Calculated properties

crystal; space group; functional; remark; maximum zone-center phonon frequency (no LO-TO splitting) [cm⁻¹]
C₂NbTa₂W; P3m1; DFT (PBEsol); without LO-TO splitting; 672
F₆K₂NaZn; Fm-3m; PET-MAD-S 1.6 (machine-learned potential); without LO-TO splitting; 503